Calculated properties

We ran PET-OMAD-S (machine-learned potential) on As₄Ga₃In₃P₂ [P3m1] (under biaxial strain of +2.4% in the (112̄0) plane) and found that its average volume per atom is 25.4 A^3/atom. When NPRu [P2₁/c] is calculated with DFT-PBEsol, the E_f is -0.22 eV per atom. We ran WC on FeNb₆Pd [Pm3̄] and found that its density of states within about 0.2 eV of the Fermi energy is 0.829 states/eV per atom. When Al₃NiY₃Zn₂ [P6̄2m] is calculated with DFT-PBEsol, the E_f is -0.55 eV per atom.